Q: What does MGGAC give for the neutral Cᵢ defect in Mg₃HfPd₄ [#139] (cell size N_atoms = 32)?
A: The density of states within about 0.4 eV of the Fermi level is 0.456 states/eV per atom.

Task: estimate the PBEsol result for the Au_Co defect in TiVMoCo [#99] (site fraction 1/8).
Answer: density of states within about 0.4 eV of the Fermi level 0.988 states/eV per atom

Q: What does vdW-DF-C09 give for Zr₃Ni₄Ge₂Si₂ [#71]?
A: The density of states within about 0.4 eV of the Fermi level is 0.412 states/eV per atom.

Task: estimate the HISS result for La₈IrPt₅ [#82].
Answer: density of states within about 0.4 eV of the Fermi level 0.680 states/eV per atom

Task: estimate the PBEsol result for Nb₂CrFe₃ [#166].
Answer: density of states within about 0.4 eV of the Fermi level 1.332 states/eV per atom

Q: What does PBEsol give for Hf₄InTe₈ [#166]?
A: The density of states within about 0.4 eV of the Fermi level is 0.368 states/eV per atom.

Task: estimate the PBEsol result for Zr₂Ti₄MoN₇ [#2].
Answer: density of states within about 0.4 eV of the Fermi level 0.438 states/eV per atom

Q: What does PBEsol give for the neutral Hᵢ defect in Hf₂Ir₅Pt [#55] (cell size N_atoms = 32)?
A: The density of states within about 0.4 eV of the Fermi level is 0.533 states/eV per atom.

Q: What does HSE06 give for Ba₅Al₅Si [#187]?
A: The density of states within about 0.4 eV of the Fermi level is 0.359 states/eV per atom.

Task: estimate the AM05 result for Pd substituting for Al in MoSi2-type Au2Al [I4/mmm] (1 in 9).
Answer: density of states within about 0.4 eV of the Fermi level 0.277 states/eV per atom

Q: What does PBEsol give for MnRh₅Se₈ [#119]?
A: The density of states within about 0.4 eV of the Fermi level is 0.516 states/eV per atom, the spin polarisation near the Fermi level is 5.76 % and the largest spin moment on one atom is 3.225 μB.

Q: What does HSE06 give for the Cu_Mg defect in MgRh₃B [#5] (site fraction 1/6)?
A: The density of states within about 0.4 eV of the Fermi level is 0.512 states/eV per atom.

Task: estimate the HSE06 result for TiAgCuAl9 [P4mm].
Answer: density of states within about 0.4 eV of the Fermi level 0.328 states/eV per atom

Task: estimate the HSE06 result for CaY₂Ag₆ [#191].
Answer: density of states within about 0.4 eV of the Fermi level 0.501 states/eV per atom

Task: estimate the AM05 result for MnFe₄Co₃ [#166].
Answer: density of states within about 0.4 eV of the Fermi level 0.756 states/eV per atom, spin polarisation near the Fermi level 13.83 % and largest spin moment on one atom 2.669 μB

Task: estimate the r²SCAN+rVV10 result for Y3NbRu4 [P4/mmm].
Answer: density of states within about 0.4 eV of the Fermi level 0.470 states/eV per atom

Task: estimate the GFN1-xTB (tight binding) result for the neutral V_W defect (site 2 of 2) in NbW₂S₃Se₃ [#156] (cell size N_atoms = 36) (remark: doubtful: it relaxed to a cell whose proportions differ from the given one's by over 8%).
Answer: density of states within about 0.4 eV of the Fermi level 0.587 states/eV per atom

Q: What does HSE06 give for the Ga_Rh defect in Ti₂Rh [#139] (site fraction 1/9)?
A: The density of states within about 0.4 eV of the Fermi level is 0.406 states/eV per atom.

Task: estimate the HSE06 result for a neutral V vacancy (next to 6 N) in Ti3V2CN4 [I4mm] (50-atom cell).
Answer: density of states within about 0.4 eV of the Fermi level 0.345 states/eV per atom

Q: What does MS0 give for LaYGaAl [F-43m]?
A: The density of states within about 0.4 eV of the Fermi level is 0.449 states/eV per atom.

Q: What does HSE06 give for SrYPb₆ [#225]?
A: The density of states within about 0.4 eV of the Fermi level is 0.416 states/eV per atom.

Task: estimate the r²SCAN result for Ti4MoC4 [I4/m].
Answer: density of states within about 0.4 eV of the Fermi level 0.428 states/eV per atom

Task: estimate the optB88-vdW result for the neutral V_Pd defect in PdHF₆ [#12] (cell size N_atoms = 32).
Answer: density of states within about 0.4 eV of the Fermi level 0.844 states/eV per atom

Q: What does r²SCAN+SOC give for the Sb_Sn defect in NiAs-type SnCu (site fraction 1/16)?
A: The density of states within about 0.4 eV of the Fermi level is 0.312 states/eV per atom.

Q: What does MVS give for YbPdCu₄ [#216]?
A: The density of states within about 0.4 eV of the Fermi level is 0.274 states/eV per atom.

Task: estimate the PBEsol result for Mg₃Au₂In [#26].
Answer: density of states within about 0.4 eV of the Fermi level 0.291 states/eV per atom

Task: estimate the rev-vdW-DF2 result for the neutral Cu_Ag defect (next to 8 Ag and 4 Cu) in Ag₄Cu [#139] (cell size N_atoms = 25).
Answer: density of states within about 0.4 eV of the Fermi level 0.265 states/eV per atom

Task: estimate the r²SCAN+SOC result for the Mo_Y defect in YB₄ (yttrium tetraboride) [#127] (site fraction 1/8).
Answer: density of states within about 0.4 eV of the Fermi level 0.151 states/eV per atom

Q: What does HSE06 give for the Se_S defect (4-fold site) in TiVS₃ [#11] (site fraction 1/18)?
A: The density of states within about 0.4 eV of the Fermi level is 0.410 states/eV per atom.

Task: estimate the r²SCAN result for Ge substituting for Ga in Ti3GaCN [P-3m1] (1 in 8).
Answer: density of states within about 0.4 eV of the Fermi level 0.391 states/eV per atom

Q: What does PBEsol give for the Ga_In defect in Ag₃In [#139] (20% Ga doping) (remark: doubtful: the k-mesh, or the interpolation on it, may be too coarse)?
A: The density of states within about 0.4 eV of the Fermi level is 0.281 states/eV per atom.

Q: What does v2-sregTM give for a neutral B interstitial in NiCu2 [P-3m1] (27-atom cell)?
A: The density of states within about 0.4 eV of the Fermi level is 0.594 states/eV per atom.